NaBrF2 (R-3m) by HSE06@PBE => calculated band gap 4.28 eV